Si(001)-2×1 with the top layer replaced by Ge, clean elsewhere, band of the bend of GeH bonded to Ge and two Si (2 modes per cell) at the reacting site after the step SiH2* → SiH* + H* (bridging neighbouring atoms of two dimers in one row (Ge and Ge)), slab model with a cell area of 2.4 nm²; r2SCAN+rVV10 (remark: not checked against measurements; the product may have lower forms); per-cell infrared absorption intensity for light polarized normal to the surface 0.0 km/mol
alpha-cristobalite SiO2 (101) surface carrying 4.9 × 10¹⁴ single silanols/cm², band of the O-H stretch of weakly hydrogen-bonded OH bonded to Si (the higher in wavenumber of 2 such; 2 modes per cell) at the reacting site before the step O-H* + Hf(NEt2)4 → O-Hf(NEt2)3* + HNEt2, slab model with a cell area of 1.6 nm²; GGA-PBEsol (remark: not checked against measurements); per-cell infrared absorption intensity for light polarized normal to the surface 3.4 km/mol